compound, system, theory, remark, QCC C_Q for Zn-67 [MHz]
amorphous InGaZnO4 of low density (4.75 g/cm³), "Zn atom (bonded to 4 O; 3.44 Å from the defect) at an O vacancy holding one H (charge +1; as H on metal; the missing O was bonded to 2 In and 1 Ga; nearest metals Ga at 1.9 Å, In at 2.4 Å, In at 2.9 Å, Zn at 3.3 Å and Zn at 4.0 Å)", LAK on r2SCAN geometries, such values missed their lab check; a learned potential made the glass, -31.2